r2SCAN on HSE06 geometries predicts that the V_Zn–V_Zn pair in GaInO4Zn (space group P2/m, no. 10) (Ga and Zn ordered in rows, charge -1, spin 1/2, about C1 symmetry, nucleus: In with 6 O at 2.08 to 2.27 Å, 2.27 Å from the atom with the most spin) (remark: the isotropic part lacks core polarization) has a ¹¹⁵In isotropic hyperfine constant of -61.2 MHz and an anisotropic ¹¹⁵In hyperfine interaction constant b (A∥ = a + 2b) of 2.02 MHz. GGA-PBEsol predicts that Cr migration by the interstitial mechanism in alpha-quartz SiO2 (space group P3221) (path: the lowest for long-range travel along one line, charge +2) (remark: the supercell may bias an open shell's anisotropy; not checked against measurements) has a dE_m/dε for in-plane biaxial strain, (001) plane (ε > 0 in tension) of -29 meV/%, a smallest signed change in migration barrier per unit tensile strain over all orientations, uniaxial stress along [100] of -23 meV/% and a maximum strain derivative of the migration barrier over orientations, uniaxial stress along [100] (tensile strain positive) of -7 meV/%. r2SCAN ΔSCF on r2SCAN+rVV10 geometries predicts that a surface Ru atom (bonded to 9 Ru, and to Cl of the adsorbate; 1.2 Å below the adsorbate-free surface's top heavy atom) beside intact adsorbed HCl on Ru(0001)-p(2×2)-O (θ = 1/4, hcp sites) (surface coverage 0.99 nm⁻²) (remark: at best metastable, as a reacted form is lower) has a Ru 3d5/2 binding energy (referenced to the Fermi level, calibrated to one measured line) of 279.60 eV, a ΔBE(Ru 3d5/2) vs. the substrate peak of -0.39 eV, an initial-state Ru 3d5/2 chemical shift referenced to the substrate signal of -0.36 eV and a screening component of the substrate-referenced ruthenium 3d5/2 binding-energy shift of -0.03 eV. HSE gives interstitial N in diamond cubic Si (space group Fd-3m) (charge +1) (remark: from a small supercell, whose images affect the defect strongly) an on-site IFC of N (softest axis) of 3.7 eV/Å², an on-site force constant of N along the intermediate principal axis of 27.3 eV/Å² and an on-site IFC of N (stiffest axis) of 31.4 eV/Å². GGA-PBEsol gives Mo adatom (single) on Mo(110), top layer Mo_3In in composition (remark: not checked against measurements; the added element's arrangement is assumed) a lowest-barrier direction's hop activation energy of 1.841 eV and an activation energy for adatom exchange with a surface atom of 2.174 eV. transition-state theory on rev-vdW-DF2//r2SCAN+rVV10 predicts that the reaction Hf(NMe2)4 → HfC8H24N4(H)* (in which the surface's O-H bond parts, with what it took from the surface in brackets; Hf(NMe2)4 = tetrakis(dimethylamido)hafnium) at a full inhibitor layer of hexafluoroacetylacetone (enol) (bound by Hhfac + OH* → C5HO2F6* + H2O; 2.5 per nm²) on a-HfO2 with a surface OH coverage of 6.7 per nm² (1.19 nm² slab cell, gas phase at 10 Pa) (remark: not checked against measurements; an unconfirmed saddle; one patch of a glass that a learned potential made; other bonds change too; with estimated vibrations) has a log kb (base 10, backward reaction, s⁻¹) at 250 °C of 10.4. RPBE predicts that isolated Mo_ad on Co(0001) with a 1/4 ML C adlayer (remark: not checked against measurements; the adatom is metastable, as it's lower once it enters or rearranges the surface; it may sink or react before it hops; a lower route may have been missed; the added element's arrangement is assumed) has a lowest-barrier direction's hop activation energy of 1.210 eV.